Calculated properties

According to DFT-HSE06, BeP2O6 (space group P6/mcc) has a calculated smallest direct band-gap energy Eg,dir of 7.69 eV. At the r²SCAN+rVV10 level, orthorhombic Mn2NiP3O9F3 (space group Cmc21) shows a largest atomic magnetic moment of 4.12 Bohr magnetons, a spontaneous magnetization of 0.00 T and a ferromagnetic stabilization energy relative to the lowest competing magnetic order of -7 meV per magnetic atom. According to an optimally tuned hybrid with spin-orbit coupling, cubic BiTlCs2F6 (space group Fm-3m) has a calculated bandgap energy of 4.08 eV. According to DFT-r2SCAN, rhombohedral GaBeNi3Sc (space group R3m) has a formation energy of -0.49 eV per atom. At the DFT-HSE06 level, trigonal CdScSbTe (space group P3m1) shows a total magnetic moment per atom of 0.00 μB per atom. According to r²SCAN+D4, orthorhombic HgAgOI (space group I212121) has a volumetric mass density of 7.52 g cm⁻³. According to DFT-r2SCAN, orthorhombic NiZrSc (space group Fmmm) has a calculated bandgap energy of 0.00 eV. According to DFT-r2SCAN, tetragonal Cu3GdPb2Sr2O8 (space group P4/mmm) has a formation energy of -1.90 eV per atom. At the DFT-PBE level, orthorhombic Mn6K5Sb6 (space group Cmm2) shows a mean atomic volume of 30.1 Å3/atom. At the DFT-r2SCAN level, Sr2CdWO6 (space group C2/m) shows a formation energy of -2.62 eV per atom. At the DFT-r2SCAN level, rhombohedral TiScO3 (space group R-3) shows a formation energy of -3.45 eV per atom. According to r²SCAN+U+rVV10, rhombohedral nickel trihydroxide (space group R3c) has a total magnetic moment per atom of 0.14 μB per atom. According to r²SCAN+U, monoclinic Fe2NiOF6 (space group C2/c) has a formation energy of -2.33 eV per atom. According to r²SCAN+D4, rhombohedral Sb2Po3 (space group R-3m) has a formation energy of -0.04 eV per atom. According to HSE06+D3, monoclinic ThCCl (space group C2/m) has a total magnetic moment per atom of 0.00 μB per atom. According to r²SCAN+rVV10, rock-salt tin monotelluride has a volumetric mass density of 6.45 g cm⁻³, a formation energy ΔEcp relative to the most competing phases of -54 meV atom⁻¹ and an E_coh per atom of 3.27 eV per atom. In the lab, it shows a density of 6.445 g/cm³ (β, cubic) and a cohesive energy of 568 kJ/mol (heats of formation). At the DFT-HSE06 level, tetragonal lithium metaaluminate (space group P41212) shows a calculated bandgap energy of 6.55 eV. At the r²SCAN+U level, orthorhombic chromium(II,III) fluoride (space group Fmmm) shows a calculated bandgap energy of 2.88 eV. According to r²SCAN+D4, orthorhombic ordered NbI2.5Cl0.5 (space group Pmmn) (treated as non-magnetic) has a mean atomic volume of 35.1 Å3/atom. At the r²SCAN linear response, mean field level, tetragonal Fe2SmBaO5 (space group P4/mmm) shows a T_N^MFA (linear response) of 863 K. At the DFT-PBEsol level, hexagonal Ni9Fe3Li2P7 (space group P-6) (remark: the magnetic order is undecided) shows a largest atomic magnetic moment of 1.44 Bohr magnetons, a spontaneous magnetization of 0.00 T, a magnitude of the spin polarisation of the Fermi-level density of states of 0.0 % and a ferromagnetic stabilization energy relative to the lowest competing magnetic order of -4 meV per magnetic atom. At the DFT-PBE level, rhombohedral TiScC2 (space group R-3m) shows a mean atomic volume of 11.4 Å3/atom. At the DFT-r2SCAN level, rhombohedral EuZrB2O6 (space group R-3) (remark: the magnetic order is undecided) shows a total magnetic moment per atom of 0.70 μB per atom. According to r²SCAN+rVV10, monoclinic MnTlF4 (space group C2/c) has a calculated bandgap energy of 1.34 eV. At the r²SCAN+rVV10 level, AgYSe2 (space group P-3m1) shows a formation energy of -1.41 eV per atom. According to an optimally tuned hybrid (PBE-based, with a spin-orbit correction), hexagonal yttrium(III) iodide (space group P63/mmc) has a calculated optimally tuned hybrid-functional separation between the lowest direct gap and the fundamental gap of 0.00 eV. According to DFT-PBE, monoclinic UBaRbTe3 (space group C2/m) has a volumetric mass density of 5.67 g cm⁻³, a formation energy ΔEcp relative to the most competing phases of 30 meV atom⁻¹ and an E_coh per atom of 3.83 eV per atom. At the DFT-r2SCAN level, orthorhombic TiCsF4 (space group Cmcm) shows a largest atomic magnetic moment of 0.68 Bohr magnetons, a spontaneous magnetization of 0.00 T and a ferromagnetic stabilization energy relative to the lowest competing magnetic order of -28 meV per magnetic atom. At the DFT-r2SCAN level, hexagonal silicon (space group P6122) shows a modulus of volume elasticity of 86 GPa, a modulus of elasticity in shear of 50 GPa and an E-modulus of 127 GPa. Experimentally, Si (Fd-3m) has a bulk modulus of 97.9 GPa (298 K, adiabatic, Voigt-Reuss-Hill average), a shear modulus of 66.6 GPa (isotropic aggregate from single-crystal data) and a Young's modulus of 165 GPa (bulk). At the PBE0 level, LiMgF3 (space group R3c) shows a total magnetic moment per atom of 0.00 μB per atom. At the r²SCAN+U level, FeThI5Cl (space group P1) shows a mean atomic volume of 43.6 Å3/atom. According to DFT-r2SCAN, monoclinic gallium oxyhydroxide (space group Cm) has a calculated bandgap energy of 4.19 eV. Measurements on GaO(OH) (α, Pnma) find an optical gap of 5.27 eV (direct allowed transition, sol-gel dip-coated film on quartz, UV-VIS absorption).